We ran r2SCAN+D3(BJ) on Sb substituting for Mg in Ca2MgS3 [P-3m1] (1 in 4) (remark: doubtful: it includes the strain energy of another functional's geometry) and found that its ΔE_sub is 4.9 eV. When a Ni(Fe) center (site 2 of 2) in Al4Fe3Mn [#123] (1 out of 12) is calculated with PBEsol, the ΔE_sub is -0.8 eV. When an Er(Ce) center in Ni4MnCe [#216] (1 out of 4) is calculated with TM (remark: doubtful: it includes the strain energy of another functional's geometry), the ΔE_sub is -0.1 eV. We ran PET-MAD-S 1.6+D3(BJ) (machine-learned potential) on P substituting for S (5-fold site) in SrYCuS3 [Cmcm] (1 in 18) and found that its ΔE_sub is 2.7 eV. When an Ag(Pd) center in PdSc2 [#227] (1 out of 8) is calculated with PBEsol, the ΔE_sub is 1.3 eV. We ran r2SCAN+rVV10 on a Cr(V) center in V2BaP2 [#139] (1 out of 10) and found that its ΔE_sub is 0.8 eV. When a Cr(V) center (site 1 of 4) in V8Ti3Zr [#156] (1 out of 24) is calculated with MACE-MPA-0 (machine-learned potential), the ΔE_sub is -0.2 eV. When Se substituting for Sb (site 2 of 7) in Al8AsSb7 [P3m1] (1 in 21) is calculated with r2SCAN+D3(BJ) (remark: doubtful), the ΔE_sub is 0.0 eV. When Te substituting for P (4-fold site) in LiP [P21/c] (1 in 32) is calculated with LDA (remark: doubtful: it includes the strain energy of another functional's geometry), the ΔE_sub is 1.3 eV. We ran MACE-MPA-0 (machine-learned potential) on a Cl(Se) center in Zr3Se2Te4 [#164] (1 out of 8) (remark: doubtful: it includes the strain energy of another functional's geometry) and found that its ΔE_sub is -0.7 eV. We ran PET-OMat-S (machine-learned potential) on a Ga(Al) center (site 2 of 4) in Al4InPAs4 [#44] (1 out of 20) and found that its ΔE_sub is 0.3 eV. We ran r2SCAN on a Si(Ge) center in AlCo2Ge [#123] (1 out of 8) and found that its ΔE_sub is -0.9 eV.